Crystal & Symmetry & Case & Functional & Remark & Result \\
\hline
Pb3SnHgTe5 & R3m & - & GW (G0W0 from r²SCAN) & - & calculated band gap 0.33 eV \\
hexagonal NaMg$_5$ & P6/mmm, no. 191 & - & vdW-DF3-opt2 & - & E$_{form}$ 0.10 eV per atom \\
monoclinic IrSnTe$_4$ & P2/m, no. 10 & - & r²SCAN+D3(BJ) & - & volume 27.2 Å3/atom \\
monoclinic ordered FeSi$_{0.75}$Ge$_{1.25}$ & C2, no. 5 & - & LDA & doubtful: it includes the strain energy of another functional's geometry & E$_{form}$ -0.09 eV per atom \\
orthorhombic Mn$_2$ZrCSi & Cmcm, no. 63 & ferromagnetic (100) planes stacked antiferromagnetically & PBEsol & - & total magnetic moment per atom 0.00 μ_B/atom \\
B8 magnesium telluride & - & uniaxial strain ∥ [11$\bar{2}$0]: +1% & PBEsol & - & harmonic average of the effective mass of holes over crystal directions 0.288 m_0; E(ε) − E(0) 0.472 meV atom⁻¹; longitudinal stress in uniaxial tension (+) or compression (−) 0.592 GPa \\
rhombohedral CuGeF$_6$ & R$\bar{3}$, no. 148 & cell parameters taken from CuSiF$_6$ & PBEsol & - & density of states within about 0.2 eV of the Fermi energy 0.607 states/eV per atom; spin polarization around the Fermi energy -100 %; maximum spin magnetic moment on a single atom 0.770 Bohr magnetons \\
cubic VCu$_3$ & Fm$\bar{3}$m, no. 225 & - & LDA & - & density of states within about 0.2 eV of the Fermi energy 0.554 states/eV per atom; Fermi-surface average of v$_F$ 2.738 10⁵ m/s \\
monoclinic Sc$_4$SiGeTe$_2$ & P2/m, no. 10 & - & r²SCAN-L & - & density of states within about 0.2 eV of the Fermi energy 0.147 states/eV per atom \\
monoclinic AgCuSnTe$_3$ & P2$_1$/m, no. 11 & uniaxial strain ∥ [100]: +1.6% & r²SCAN & - & density of states within about 0.4 eV of the Fermi energy 0.461 states/eV per atom; E(ε) − E(0) 0.888 meV atom⁻¹; longitudinal stress in uniaxial tension (+) or compression (−) 0.713 GPa \\
rhombohedral Ga$_4$Al$_3$P$_6$As & R3m, no. 160 & under biaxial strain of +0.5% in the (10$\bar{1}$0) plane & PBEsol & doubtful & electron effective mass m* 0.37 m_0 \\
hexagonal Hf$_6$CoTe$_2$ & P$\bar{6}$2m, no. 189 & - & PET-OMat-S (machine-learned potential) & - & volume 20.6 Å3/atom \\